Relaxed structures from a DFT study of the reaction SiH3(NiPr2) → SiH3* + NiPr2* (dissociative adsorption) on bare Cu(111)

They can include metastable forms and reference structures, such as a clean host or a free molecule. Learned potentials proposed many of the starting structures, and made any amorphous part.

A slab (C6Cu64H17NSi), relaxed in r2SCAN+rVV10 with the first 32 atoms held:
89
Lattice="10.07 0 0 -5.035 8.7209 0 0 0 25" pbc="T T F"
Cu 0 1.454 6
Cu 2.518 1.454 6
Cu 5.035 1.454 6
Cu 7.553 1.454 6
Cu -1.259 3.634 6
Cu 1.259 3.634 6
Cu 3.776 3.634 6
Cu 6.294 3.634 6
Cu -2.517 5.814 6
Cu 0 5.814 6
Cu 2.517 5.814 6
Cu 5.035 5.814 6
Cu -3.776 7.994 6
Cu -1.259 7.994 6
Cu 1.259 7.994 6
Cu 3.776 7.994 6
Cu 1.259 0.727 8.056
Cu 3.776 0.727 8.056
Cu 6.294 0.727 8.056
Cu 8.811 0.727 8.056
Cu 0 2.907 8.056
Cu 2.517 2.907 8.056
Cu 5.035 2.907 8.056
Cu 7.552 2.907 8.056
Cu -1.259 5.087 8.056
Cu 1.259 5.087 8.056
Cu 3.776 5.087 8.056
Cu 6.294 5.087 8.056
Cu -2.518 7.267 8.056
Cu 0 7.267 8.056
Cu 2.518 7.267 8.056
Cu 5.035 7.267 8.056
Cu 2.516 0.005 10.101
Cu 5.026 0.013 10.106
Cu 7.542 0.011 10.105
Cu 10.064 0.004 10.096
Cu 1.251 2.188 10.09
Cu 3.777 2.18 10.111
Cu 6.28 2.188 10.146
Cu 8.796 2.185 10.105
Cu -0.005 4.367 10.086
Cu 2.512 4.366 10.084
Cu 5.04 4.358 10.117
Cu 7.537 4.36 10.113
Cu -1.264 6.543 10.091
Cu 1.252 6.542 10.084
Cu 3.767 6.544 10.091
Cu 6.289 6.541 10.101
Cu -0.002 1.454 12.124
Cu 2.475 1.454 12.122
Cu -1.23 3.648 12.109
Cu 1.258 3.642 12.124
Cu 3.739 3.661 12.12
Cu -2.519 5.835 12.131
Cu -0.002 5.819 12.124
Cu 2.509 5.817 12.128
Cu 5.017 5.847 12.123
Cu -3.788 8 12.137
Cu -1.279 7.985 12.13
Cu 1.26 7.965 12.104
Cu 3.775 7.996 12.128
Cu 5.003 1.438 12.192
Cu 7.574 1.443 12.164
Cu 6.296 3.663 12.212
H 4.8 1.136 13.762
H 6.508 3.869 13.811
Si 5.696 2.477 14.185
H 1.245 8.491 14.468
H -1.203 3.626 14.606
H 3.727 8.418 14.584
H -0.453 2.045 14.866
H 4.635 3.119 15.013
N 6.939 1.638 15.068
C 6.792 0.192 15.346
C -0.98 2.863 15.362
C 3.094 8.191 15.45
H 2.924 7.113 15.463
C 7.808 2.371 16.024
H -0.309 3.316 16.097
H 6.824 4.319 16.053
H 4.923 0.372 16.432
H 3.649 8.452 16.354
C 0.875 8.644 16.563
C 7.091 3.513 16.742
H 0.747 7.57 16.711
H 8.091 1.647 16.793
H 6.179 3.165 17.231
H 6.356 0.336 17.472
H 7.749 3.94 17.501

A slab (C6Cu64H17NSi), relaxed in r2SCAN+rVV10 with the first 32 atoms held:
89
Lattice="10.07 0 0 -5.035 8.7209 0 0 0 25" pbc="T T F"
Cu 0 1.454 6
Cu 2.518 1.454 6
Cu 5.035 1.454 6
Cu 7.553 1.454 6
Cu -1.259 3.634 6
Cu 1.259 3.634 6
Cu 3.776 3.634 6
Cu 6.294 3.634 6
Cu -2.517 5.814 6
Cu 0 5.814 6
Cu 2.517 5.814 6
Cu 5.035 5.814 6
Cu -3.776 7.994 6
Cu -1.259 7.994 6
Cu 1.259 7.994 6
Cu 3.776 7.994 6
Cu 1.259 0.727 8.056
Cu 3.776 0.727 8.056
Cu 6.294 0.727 8.056
Cu 8.811 0.727 8.056
Cu 0 2.907 8.056
Cu 2.517 2.907 8.056
Cu 5.035 2.907 8.056
Cu 7.552 2.907 8.056
Cu -1.259 5.087 8.056
Cu 1.259 5.087 8.056
Cu 3.776 5.087 8.056
Cu 6.294 5.087 8.056
Cu -2.518 7.267 8.056
Cu 0 7.267 8.056
Cu 2.518 7.267 8.056
Cu 5.035 7.267 8.056
Cu 2.511 0.003 10.094
Cu 5.034 0.002 10.092
Cu 7.544 0.014 10.105
Cu 10.059 0.004 10.091
Cu 1.249 2.187 10.092
Cu 3.767 2.185 10.089
Cu 6.293 2.197 10.144
Cu 8.795 2.188 10.13
Cu -0.016 4.361 10.102
Cu 2.514 4.368 10.082
Cu 5.046 4.354 10.125
Cu 7.539 4.351 10.147
Cu -1.261 6.54 10.092
Cu 1.254 6.544 10.085
Cu 3.768 6.541 10.081
Cu 6.284 6.546 10.088
Cu 0.023 1.437 12.123
Cu 4.983 1.435 12.102
Cu 2.503 1.451 12.13
Cu 1.283 3.639 12.111
Cu 3.753 3.635 12.113
Cu 0.001 5.836 12.124
Cu 2.51 5.82 12.118
Cu 5.019 5.835 12.113
Cu -2.528 5.869 12.1
Cu -3.783 8.006 12.132
Cu -1.272 8.003 12.135
Cu 1.24 7.984 12.126
Cu 3.783 7.973 12.115
Cu 7.544 1.42 12.187
Cu -1.225 3.655 12.182
Cu 6.238 3.664 12.292
H 7.283 1.198 13.774
H -1.115 3.971 13.771
Si 8.003 2.656 14.109
H 3.843 3.703 14.371
H -2.644 5.379 14.376
N 6.548 3.542 14.644
H 4.929 5.748 14.566
H 5.509 1.778 14.657
H -1.209 2.133 15.21
C 6.845 4.907 15.185
C 5.527 2.667 15.302
C 4.097 3.197 15.31
H 3.415 2.35 15.414
C 5.634 5.801 15.401
H 5.979 6.835 15.468
H 3.903 3.888 16.129
H -1.434 4.309 16.29
H 5.103 5.565 16.324
C -2.326 4.924 16.423
H -1.997 5.95 16.604
H 6.939 1.819 16.739
C 5.915 2.193 16.703
H 5.247 1.383 17.003
H 7.22 4.58 17.315
H 5.812 2.993 17.439

A slab (C6Cu64H17NSi), relaxed in r2SCAN+rVV10 with the first 32 atoms held:
89
Lattice="10.07 0 0 -5.035 8.7209 0 0 0 25" pbc="T T F"
Cu 0 1.454 6
Cu 2.518 1.454 6
Cu 5.035 1.454 6
Cu 7.553 1.454 6
Cu -1.259 3.634 6
Cu 1.259 3.634 6
Cu 3.776 3.634 6
Cu 6.294 3.634 6
Cu -2.517 5.814 6
Cu 0 5.814 6
Cu 2.517 5.814 6
Cu 5.035 5.814 6
Cu -3.776 7.994 6
Cu -1.259 7.994 6
Cu 1.259 7.994 6
Cu 3.776 7.994 6
Cu 1.259 0.727 8.056
Cu 3.776 0.727 8.056
Cu 6.294 0.727 8.056
Cu 8.811 0.727 8.056
Cu 0 2.907 8.056
Cu 2.517 2.907 8.056
Cu 5.035 2.907 8.056
Cu 7.552 2.907 8.056
Cu -1.259 5.087 8.056
Cu 1.259 5.087 8.056
Cu 3.776 5.087 8.056
Cu 6.294 5.087 8.056
Cu -2.518 7.267 8.056
Cu 0 7.267 8.056
Cu 2.518 7.267 8.056
Cu 5.035 7.267 8.056
Cu -0.003 0.004 10.095
Cu 2.514 0.005 10.102
Cu 5.025 0.014 10.109
Cu 7.543 0.012 10.107
Cu 1.251 2.188 10.091
Cu 3.777 2.18 10.114
Cu 8.797 2.182 10.107
Cu -0.005 4.365 10.084
Cu 2.51 4.364 10.082
Cu 5.039 4.356 10.117
Cu 7.535 4.358 10.114
Cu -1.264 6.542 10.09
Cu 1.251 6.541 10.082
Cu 3.768 6.543 10.09
Cu 6.287 6.542 10.101
Cu 6.283 2.183 10.152
Cu 0.002 1.453 12.13
Cu 2.476 1.454 12.127
Cu -1.231 3.646 12.107
Cu 1.254 3.64 12.128
Cu 3.732 3.664 12.121
Cu -2.523 5.833 12.127
Cu -0.005 5.817 12.123
Cu 2.508 5.816 12.123
Cu 5.019 5.841 12.125
Cu -3.787 7.999 12.141
Cu -1.282 7.984 12.129
Cu 1.256 7.963 12.097
Cu 3.783 7.992 12.119
Cu 4.997 1.448 12.201
Cu 7.586 1.443 12.187
Cu 6.284 3.655 12.21
H 4.822 1.182 13.785
H 6.503 3.829 13.811
Si 5.8 2.426 14.227
H 1.423 8.408 14.158
H -1.202 3.512 14.372
H 3.836 8.178 14.693
N 7.095 1.491 14.942
C 6.828 0.041 15.141
H 4.843 3.024 15.206
H 2.807 6.889 15.317
C -1.531 3.486 15.418
C 3.047 7.95 15.419
H -2.323 4.228 15.545
H 9.003 1.456 15.752
C 8.114 2.088 15.836
H 4.809 0.292 15.924
H -0.683 3.795 16.031
H 0.414 7.375 16.033
C 0.675 8.432 16.132
H 3.44 8.111 16.425
H 0.965 8.614 17.167
C 7.679 2.116 17.305
H 6.732 2.651 17.414
H 7.554 1.115 17.715
H 8.433 2.63 17.905

A slab (C6Cu64H17NSi), relaxed in r2SCAN+rVV10 with the first 32 atoms held:
89
Lattice="10.07 0 0 -5.035 8.7209 0 0 0 25" pbc="T T F"
Cu 0 1.454 6
Cu 2.518 1.454 6
Cu 5.035 1.454 6
Cu 7.552 1.454 6
Cu -1.259 3.634 6
Cu 1.259 3.634 6
Cu 3.776 3.634 6
Cu 6.294 3.634 6
Cu -2.518 5.814 6
Cu 0 5.814 6
Cu 2.518 5.814 6
Cu 5.035 5.814 6
Cu -3.776 7.994 6
Cu -1.259 7.994 6
Cu 1.259 7.994 6
Cu 3.776 7.994 6
Cu 1.259 0.727 8.056
Cu 3.776 0.727 8.056
Cu 6.294 0.727 8.056
Cu 8.811 0.727 8.056
Cu 0 2.907 8.056
Cu 2.518 2.907 8.056
Cu 5.035 2.907 8.056
Cu 7.552 2.907 8.056
Cu -1.259 5.087 8.056
Cu 1.259 5.087 8.056
Cu 3.776 5.087 8.056
Cu 6.294 5.087 8.056
Cu -2.518 7.267 8.056
Cu 0 7.267 8.056
Cu 2.518 7.267 8.056
Cu 5.035 7.267 8.056
Cu 2.513 0.004 10.092
Cu 5.028 0.016 10.112
Cu 7.54 0.003 10.098
Cu 10.061 0.005 10.096
Cu 1.255 2.19 10.094
Cu 3.779 2.189 10.139
Cu 6.278 2.184 10.124
Cu 8.805 2.186 10.091
Cu -0.01 4.369 10.087
Cu 2.516 4.362 10.107
Cu 5.023 4.358 10.122
Cu 7.537 4.361 10.102
Cu -1.265 6.544 10.087
Cu 1.248 6.545 10.09
Cu 3.763 6.54 10.097
Cu 6.289 6.547 10.09
Cu 2.475 1.437 12.122
Cu 7.579 1.445 12.114
Cu -0.005 1.455 12.13
Cu -1.266 3.641 12.121
Cu 1.213 3.641 12.119
Cu -2.525 5.824 12.122
Cu -0.014 5.82 12.128
Cu 2.496 5.836 12.132
Cu 5.03 5.858 12.107
Cu -3.789 8.002 12.134
Cu -1.283 7.977 12.118
Cu 1.257 7.987 12.131
Cu 3.771 8.001 12.136
Cu 5.035 1.437 12.215
Cu 3.739 3.66 12.19
Cu 6.31 3.653 12.169
H 5.243 1.233 13.816
H 3.517 3.97 13.752
Si 4.434 2.632 14.178
H 5.024 5.343 14.428
H 7.581 1.458 14.632
H -2.554 5.398 14.586
H -1.719 3.035 14.856
H 3.381 1.998 15.023
N 5.678 3.482 15.052
C 5.527 4.929 15.316
C 7.813 2.235 15.37
C -3.207 5.654 15.428
H -3.377 6.733 15.401
C 6.539 2.759 16.023
H 5.533 0.824 16.099
H 8.479 1.79 16.115
H 3.645 4.763 16.382
H -2.676 5.424 16.354
C 4.632 5.21 16.52
H 4.504 6.286 16.658
C 5.809 1.643 16.768
H 6.833 3.496 16.774
H 4.901 2.014 17.247
H 5.067 4.804 17.437
H 6.461 1.227 17.539

A slab (C6Cu64H17NSi), relaxed in r2SCAN+rVV10 with the first 32 atoms held:
89
Lattice="10.07 0 0 -5.035 8.7209 0 0 0 25" pbc="T T F"
Cu 0 1.454 6
Cu 2.518 1.454 6
Cu 5.035 1.454 6
Cu 7.553 1.454 6
Cu -1.259 3.634 6
Cu 1.259 3.634 6
Cu 3.776 3.634 6
Cu 6.294 3.634 6
Cu -2.517 5.814 6
Cu 0 5.814 6
Cu 2.517 5.814 6
Cu 5.035 5.814 6
Cu -3.776 7.994 6
Cu -1.259 7.994 6
Cu 1.259 7.994 6
Cu 3.776 7.994 6
Cu 1.259 0.727 8.056
Cu 3.776 0.727 8.056
Cu 6.294 0.727 8.056
Cu 8.811 0.727 8.056
Cu 0 2.907 8.056
Cu 2.517 2.907 8.056
Cu 5.035 2.907 8.056
Cu 7.552 2.907 8.056
Cu -1.259 5.087 8.056
Cu 1.259 5.087 8.056
Cu 3.776 5.087 8.056
Cu 6.294 5.087 8.056
Cu -2.518 7.267 8.056
Cu 0 7.267 8.056
Cu 2.518 7.267 8.056
Cu 5.035 7.267 8.056
Cu 2.504 0.006 10.083
Cu 5.022 0.008 10.076
Cu 7.548 0.007 10.131
Cu 1.258 2.187 10.076
Cu 3.78 2.207 10.099
Cu 8.786 2.17 10.12
Cu -0.009 4.359 10.078
Cu 2.528 4.369 10.085
Cu 5.045 4.355 10.094
Cu 7.53 4.357 10.116
Cu -1.27 6.543 10.086
Cu 1.256 6.534 10.084
Cu 6.27 6.534 10.105
Cu 3.767 6.572 10.139
Cu 5.01 8.714 10.117
Cu 6.315 2.181 10.173
Cu 4.993 1.437 12.108
Cu 0.061 1.495 12.068
Cu 2.525 1.466 12.113
Cu -1.247 3.646 12.104
Cu 1.259 3.654 12.109
Cu -2.523 5.833 12.118
Cu -0.031 5.798 12.119
Cu 2.482 5.806 12.127
Cu -3.776 7.993 12.11
Cu -1.299 7.995 12.123
Cu 1.17 7.954 12.06
Cu 6.325 3.62 12.24
Cu 3.762 3.664 12.167
Cu 4.995 5.818 12.162
Cu 7.546 1.416 12.298
Cu 3.764 7.998 12.292
N 8.178 0.346 13.909
H -0.244 1.597 13.941
H 1.51 7.795 13.929
H 6.397 3.613 14.033
Si 5.044 4.401 14.113
H -4.515 7.978 14.532
H 5.715 1.344 14.555
C 9.272 0.978 14.689
C 2.066 8.401 14.685
H 4.205 3.522 14.983
H 5.421 5.554 14.983
C 0.259 0.032 15.261
C 6.038 0.599 15.288
H 8.088 2.684 15.333
H 3.285 6.704 15.273
H 1.166 0.602 15.482
H 5.164 0 15.559
C 8.831 1.995 15.738
C 2.53 7.364 15.702
H 1.674 6.756 16.005
H -0.37 2.576 16.055
H 6.38 1.122 16.18
H 4.973 8.263 16.18
H 8.42 1.511 16.625
H 2.937 7.828 16.602

A slab (C6Cu64H17NSi), relaxed in r2SCAN+rVV10 with the first 32 atoms held:
89
Lattice="10.07 0 0 -5.035 8.7209 0 0 0 25" pbc="T T F"
Cu 0 1.454 6
Cu 2.518 1.454 6
Cu 5.035 1.454 6
Cu 7.553 1.454 6
Cu -1.259 3.634 6
Cu 1.259 3.634 6
Cu 3.776 3.634 6
Cu 6.294 3.634 6
Cu -2.517 5.814 6
Cu 0 5.814 6
Cu 2.517 5.814 6
Cu 5.035 5.814 6
Cu -3.776 7.994 6
Cu -1.259 7.994 6
Cu 1.259 7.994 6
Cu 3.776 7.994 6
Cu 1.259 0.727 8.056
Cu 3.776 0.727 8.056
Cu 6.294 0.727 8.056
Cu 8.811 0.727 8.056
Cu 0 2.907 8.056
Cu 2.517 2.907 8.056
Cu 5.035 2.907 8.056
Cu 7.552 2.907 8.056
Cu -1.259 5.087 8.056
Cu 1.259 5.087 8.056
Cu 3.776 5.087 8.056
Cu 6.294 5.087 8.056
Cu -2.518 7.267 8.056
Cu 0 7.267 8.056
Cu 2.518 7.267 8.056
Cu 5.035 7.267 8.056
Cu 2.501 0.006 10.079
Cu 5.02 0.011 10.069
Cu 7.554 0.012 10.142
Cu 1.255 2.187 10.075
Cu 3.781 2.209 10.095
Cu 8.785 2.171 10.119
Cu -0.012 4.36 10.075
Cu 2.528 4.371 10.082
Cu 5.045 4.356 10.094
Cu 7.528 4.356 10.119
Cu -1.272 6.544 10.085
Cu 1.256 6.534 10.079
Cu 6.268 6.533 10.106
Cu 3.767 6.577 10.148
Cu 5.006 8.71 10.118
Cu 6.321 2.178 10.185
Cu 1.17 7.96 12.037
Cu 4.996 1.441 12.107
Cu 0.047 1.484 12.065
Cu 2.522 1.47 12.1
Cu -1.248 3.64 12.105
Cu 1.258 3.651 12.098
Cu -2.524 5.831 12.119
Cu -0.033 5.798 12.109
Cu 2.481 5.811 12.125
Cu -3.783 7.991 12.107
Cu -1.302 7.997 12.113
Cu 6.321 3.616 12.246
Cu 3.759 3.666 12.162
Cu 4.995 5.818 12.167
Cu 3.76 8.01 12.349
Cu 7.572 1.417 12.353
H 1.247 7.966 13.865
N 8.106 0.305 13.999
H 6.369 3.597 14.05
Si 5.02 4.386 14.115
H 0.92 0.539 14.17
H -0.437 2.725 14.216
C 1.926 8.346 14.664
H 2.869 6.408 14.786
H 5.741 1.397 14.857
C 0.34 0.183 15.037
H 4.169 3.51 14.977
H 5.382 5.537 14.995
H 5.314 7.816 14.979
C 9.025 0.817 15.062
C -0.945 2.335 15.111
H 8.139 2.798 15.165
C 2.32 7.092 15.44
C 6.077 0.564 15.479
H 5.194 0.027 15.833
H 1.424 6.579 15.796
H 0.907 0.462 15.929
H 8.584 0.518 16.017
H -0.355 2.653 15.975
H 2.947 7.313 16.307
H 6.592 0.973 16.351

A slab (C6Cu64H17NSi), relaxed in r2SCAN+rVV10 with the first 32 atoms held:
89
Lattice="10.07 0 0 -5.035 8.7209 0 0 0 25" pbc="T T F"
Cu 0 1.454 6
Cu 2.518 1.454 6
Cu 5.035 1.454 6
Cu 7.553 1.454 6
Cu -1.259 3.634 6
Cu 1.259 3.634 6
Cu 3.776 3.634 6
Cu 6.294 3.634 6
Cu -2.517 5.814 6
Cu 0 5.814 6
Cu 2.517 5.814 6
Cu 5.035 5.814 6
Cu -3.776 7.994 6
Cu -1.259 7.994 6
Cu 1.259 7.994 6
Cu 3.776 7.994 6
Cu 1.259 0.727 8.056
Cu 3.776 0.727 8.056
Cu 6.294 0.727 8.056
Cu 8.811 0.727 8.056
Cu 0 2.907 8.056
Cu 2.517 2.907 8.056
Cu 5.035 2.907 8.056
Cu 7.552 2.907 8.056
Cu -1.259 5.087 8.056
Cu 1.259 5.087 8.056
Cu 3.776 5.087 8.056
Cu 6.294 5.087 8.056
Cu -2.518 7.267 8.056
Cu 0 7.267 8.056
Cu 2.518 7.267 8.056
Cu 5.035 7.267 8.056
Cu 2.5 0.006 10.081
Cu 5.023 0.008 10.074
Cu 7.554 0.012 10.143
Cu 1.262 2.189 10.065
Cu 3.783 2.206 10.099
Cu 8.783 2.17 10.118
Cu -0.011 4.358 10.076
Cu 2.529 4.373 10.085
Cu 5.046 4.354 10.092
Cu 7.528 4.357 10.115
Cu -1.272 6.543 10.081
Cu 1.255 6.537 10.082
Cu 6.27 6.531 10.101
Cu 3.765 6.577 10.146
Cu 5.006 8.708 10.116
Cu 6.319 2.176 10.185
Cu 0.06 1.49 12.035
Cu 4.999 1.434 12.113
Cu 2.527 1.463 12.102
Cu -1.252 3.641 12.102
Cu 1.257 3.653 12.098
Cu -2.526 5.83 12.116
Cu -0.037 5.801 12.107
Cu 2.478 5.812 12.126
Cu -3.783 7.986 12.106
Cu -1.299 7.991 12.114
Cu 1.181 7.965 12.062
Cu 6.324 3.617 12.242
Cu 3.76 3.664 12.16
Cu 4.996 5.82 12.159
Cu 7.554 1.405 12.357
Cu 3.742 7.999 12.352
H 0.033 1.452 13.851
N 8.274 0.399 14
H 6.383 3.627 14.048
Si 5.013 4.38 14.107
H 1.549 6.777 14.179
H 5.419 0.367 14.256
C 9.444 1.046 14.654
H -4.457 7.976 14.745
H -1.553 2.987 14.878
H 4.186 3.495 14.982
H 5.348 5.554 14.969
H 3.111 6.572 14.998
C 2.15 7.088 15.049
C 6.029 0.589 15.145
C 2.337 8.597 15.074
H 6.157 1.67 15.202
C 0.272 0.07 15.408
C -0.984 2.277 15.483
H 1.171 0.584 15.756
H -0.069 2.772 15.819
H 1.612 6.751 15.939
H 7.873 0.09 16.023
H 5.46 0.253 16.017
H 4.813 8.353 16.279
H 8.497 2.03 16.369

A slab (C6Cu64H17NSi), relaxed in r2SCAN+rVV10 with the first 32 atoms held:
89
Lattice="10.07 0 0 -5.035 8.7209 0 0 0 25" pbc="T T F"
Cu 0 1.454 6
Cu 2.518 1.454 6
Cu 5.035 1.454 6
Cu 7.552 1.454 6
Cu -1.259 3.634 6
Cu 1.259 3.634 6
Cu 3.776 3.634 6
Cu 6.294 3.634 6
Cu -2.518 5.814 6
Cu 0 5.814 6
Cu 2.518 5.814 6
Cu 5.035 5.814 6
Cu -3.776 7.994 6
Cu -1.259 7.994 6
Cu 1.259 7.994 6
Cu 3.776 7.994 6
Cu 1.259 0.727 8.056
Cu 3.776 0.727 8.056
Cu 6.294 0.727 8.056
Cu 8.811 0.727 8.056
Cu 0 2.907 8.056
Cu 2.518 2.907 8.056
Cu 5.035 2.907 8.056
Cu 7.552 2.907 8.056
Cu -1.259 5.087 8.056
Cu 1.259 5.087 8.056
Cu 3.776 5.087 8.056
Cu 6.294 5.087 8.056
Cu -2.518 7.267 8.056
Cu 0 7.267 8.056
Cu 2.518 7.267 8.056
Cu 5.035 7.267 8.056
Cu 2.506 0.002 10.088
Cu 7.543 0.031 10.14
Cu 1.245 2.186 10.083
Cu 3.763 2.188 10.078
Cu 6.289 2.188 10.132
Cu 8.785 2.173 10.118
Cu -0.001 4.368 10.077
Cu 2.521 4.388 10.1
Cu 7.527 4.351 10.121
Cu -1.267 6.54 10.078
Cu 1.269 6.549 10.085
Cu 3.786 6.536 10.095
Cu 6.27 6.538 10.117
Cu -0.002 8.714 10.085
Cu 5.012 8.714 10.106
Cu 5.056 4.361 10.175
Cu 4.946 1.413 12.061
Cu 0.001 1.452 12.111
Cu 2.477 1.454 12.124
Cu 1.267 3.647 12.113
Cu 3.735 3.618 12.111
Cu -1.197 3.676 12.068
Cu -2.507 5.827 12.105
Cu 0.001 5.834 12.11
Cu -3.781 8.013 12.119
Cu -1.29 7.978 12.12
Cu 1.223 7.986 12.129
Cu 2.504 5.846 12.168
Cu 5.066 5.8 12.243
Cu 3.737 7.998 12.164
Cu 7.541 1.457 12.292
Cu 6.287 3.597 12.299
H 5.288 1.257 13.93
N 6.921 2.527 13.909
H -1.501 3.777 13.942
H 5.138 5.796 14.041
Si 3.779 6.574 14.116
H -0.74 1.434 14.536
H 4.461 3.529 14.559
C 5.844 1.862 14.687
C 8.015 3.159 14.69
H 2.945 5.694 14.99
H 4.145 7.734 14.982
H 7.064 0.165 15.274
C -0.998 2.212 15.263
C 4.782 2.781 15.29
H 6.833 4.865 15.332
H -0.091 2.782 15.48
H 3.907 2.184 15.559
C 6.307 0.824 15.703
C 7.575 4.176 15.738
H 5.451 0.215 16.005
H -1.625 4.757 16.055
H 8.752 1.726 16.183
H 5.124 3.302 16.184
H 6.714 1.288 16.604
H 7.163 3.693 16.625
